the surface reaction TaCl5* → TaCl4* + Cl* on aluminum-terminated Al3Ta(110) precovered with 5.0 C2H5/nm² (1.4 nm² cell) was studied in RPBE//rev-vdW-DF2 (remark: the layer rearranges into a higher form than its reference, and a lower one may exist; no saddle was found on the path; the reactant is unbound in this method, so this means little), where its forward barrier on the proposed reaction coordinate, measured from the adsorbed reactant equals 1.12 eV.
Within optB88-vdW//rev-vdW-DF2, the surface reaction SiH4* → SiH3* + H* on silicon-terminated NbSi2(10-12) precovered with 7.8 CH3O/nm² (1.53 nm² cell) (remark: the same calculation in rev-vdW-DF2 missed its lab check on clean surfaces' barriers; the surface itself rearranges; an adsorbed state may be short-lived; it may split as it lands; the layer rearranges into a higher form than its reference, and a lower one may exist; no saddle was found on the path) is found to have a forward barrier on the proposed reaction coordinate, measured from the adsorbed reactant of 0.74 eV.
the reaction Ti(N(CH3)2)3(Cp)* → Ti(cyclo[CCHCHCHCH])(N(CH3)2)3* + H* on Si-terminated C54-TiSi2(111) precovered with 3.3 N(CH3)2 per nm² (1.82 nm² cell) was studied in r2SCAN+rVV10//rev-vdW-DF2 (remark: the same calculation in rev-vdW-DF2 missed its lab check on clean surfaces' barriers; the barrier may be far too high, as the top wasn't joined to the reactant; no saddle, as the path falls straight to the products), where its forward barrier on the proposed reaction coordinate, measured from the adsorbed reactant equals 2.08 eV and its highest energy on the proposed pathway, relative to the vapour-phase reactant equals 1.32 eV.
the reaction Ti(HCl)CpNCl* → TiCpNCl* + HCl* on N/Ti-terminated TiN(100) was studied in r2SCAN+rVV10//rev-vdW-DF2 (remark: the same calculation in rev-vdW-DF2 missed its lab check; no saddle was found on the path; a reactant or product has no intact minimum), where its forward barrier on the proposed reaction coordinate, measured from the adsorbed reactant equals 0.27 eV.
Within optB88-vdW//rev-vdW-DF2, the elementary step SiH3CH3* → SiH2CH3* + H* on NiSi(111) (Ni/Si termination) precovered with 1.9 ethylcyclopentadienyl (EtCp) per nm² (1.54 nm² cell) (remark: the same calculation in rev-vdW-DF2 missed its lab check on clean surfaces' barriers; no saddle was found on the path) is found to have a forward barrier on the proposed reaction coordinate, measured from the adsorbed reactant of 0.00 eV and a maximum energy along the proposed path relative to the separately adsorbed products of 1.34 eV.
Within r2SCAN+rVV10//rev-vdW-DF2, the reaction MoCl5* → MoCl4* + Cl* on Mo(110) precovered with 10.7 Si per nm² (1.12 nm² cell) (remark: the same calculation in rev-vdW-DF2 missed its lab check on clean surfaces' barriers; an adsorbed state may be short-lived; it may split as it lands; no saddle, as the path falls straight to the products) is found to have a forward barrier on the proposed reaction coordinate, measured from the adsorbed reactant of 0.37 eV.
the reaction AlH3(N(CH3)3)* → AlH3* + N(CH3)3* on Al/Sc-terminated Al3Sc(111) precovered with 5.2 I per nm² (1.16 nm² cell) was studied in RPBE//rev-vdW-DF2 (remark: the layer rearranges into a higher form than its reference, and a lower one may exist; no saddle was found on the path; the reactant is unbound in this method, so this means little), where its forward barrier on the proposed reaction coordinate, measured from the adsorbed reactant equals 0.66 eV.
the reaction Si2Cl6* → 2 SiCl3* on Si-terminated Mo3Si(110) precovered with 3.0 N(CH3)2 per nm² (1.35 nm² cell) was studied in optB88-vdW//rev-vdW-DF2 (remark: the same calculation in rev-vdW-DF2 missed its lab check on clean surfaces' barriers; the layer rearranges into a higher form than its reference, and a lower one may exist; no saddle was found on the path), where its forward barrier on the proposed reaction coordinate, measured from the adsorbed reactant equals 1.02 eV and its highest energy on the proposed pathway, relative to the vapour-phase reactant equals 0.37 eV.
Si2H6* → 2 SiH3* over I-covered, Si-terminated TaSi2(10-12) at an I density of 6.5 nm⁻² (1.53 nm² cell) was studied in r2SCAN+rVV10//rev-vdW-DF2 (remark: the same calculation in rev-vdW-DF2 missed its lab check on clean surfaces' barriers; the surface itself rearranges; an adsorbed state may be short-lived; the layer rearranges into a higher form than its reference, and a lower one may exist; the search may have missed a lower arrangement of the layer; no saddle, and the path may rise further), where its forward barrier on the proposed reaction coordinate, measured from the adsorbed reactant equals 1.65 eV.
Within rev-vdW-DF2, SiCl3CH3* dissociation to SiCl2CH3* + Cl* on the Ti5Si3(0001) surface exposing both Si and Ti (remark: this method missed its lab check; the program warned about an electronic state; no saddle was found on the path) is found to have a forward barrier on the proposed reaction coordinate, measured from the adsorbed reactant of 0.00 eV and a highest energy on the proposed pathway, relative to the vapour-phase reactant of -1.04 eV.
Within optB88-vdW//rev-vdW-DF2, the reaction Hf(NH)F2* → Hf(HF)NF* on Hf/N-terminated HfN(100) (remark: the same calculation in rev-vdW-DF2 missed its lab check; probably too high; no saddle, and the path may rise further) is found to have a forward barrier on the proposed reaction coordinate, measured from the adsorbed reactant of 2.69 eV.
Within rev-vdW-DF2, the reaction Mo((CH3)3CN)(N(CH3)2)* → Mo(N(CH3)2)* + (CH3)3CN* on Mo/Si-terminated tetragonal MoSi2(110) (remark: this method missed its lab check; no saddle, and the path may rise further) is found to have a forward barrier on the proposed reaction coordinate, measured from the adsorbed reactant of 0.96 eV.
Within r2SCAN+rVV10//rev-vdW-DF2, the elementary step Al(CH3)2Cl* → Al(CH3)2* + Cl* on NiAl(110) (Al/Ni termination, PF3 precoverage 3.2 nm⁻²) (0.94 nm² cell) (remark: the same calculation in rev-vdW-DF2 missed its lab check on clean surfaces' barriers; it may split as it lands; no saddle was found on the path) is found to have a forward barrier on the proposed reaction coordinate, measured from the adsorbed reactant of 0.06 eV.
the reaction Mo((CH3)3CN)2(N(CH3)2)2* → Mo((CH3)3CN)2(N(CH3)2)* + N(CH3)2* on Si-terminated Mo5Si3(110) was studied in optB88-vdW//rev-vdW-DF2 (remark: the same calculation in rev-vdW-DF2 missed its lab check; the barrier may be far too high, as the top wasn't joined to the reactant; no saddle, as the path falls straight to the products), where its forward barrier on the proposed reaction coordinate, measured from the adsorbed reactant equals 0.41 eV and its highest energy on the proposed pathway, relative to the vapour-phase reactant equals -2.03 eV.
Al(CH3CH(CH2)CH3)(CH3)_ads → Al(CH3)_ads + CH3CH(CH2)CH3_ads on Al-terminated D023-ZrAl3(110) was studied in r2SCAN+rVV10//rev-vdW-DF2 (remark: the same calculation in rev-vdW-DF2 missed its lab check; no saddle, as the path falls straight to the products; the top lies below the separated reactants or products), where its forward barrier on the proposed reaction coordinate, measured from the adsorbed reactant equals -0.02 eV.
Rh(CH2CHCH2)3* dissociation to Rh(CH2CHCH2)2* + CH2CHCH2* on CH2CHCH2-precovered Rh(211) (2.2 CH2CHCH2 nm⁻²) (1.78 nm² cell) was studied in RPBE//rev-vdW-DF2 (remark: no saddle, as the path falls straight to the products; the reactant is unbound in this method, so this means little), where its forward barrier on the proposed reaction coordinate, measured from the adsorbed reactant equals 0.17 eV.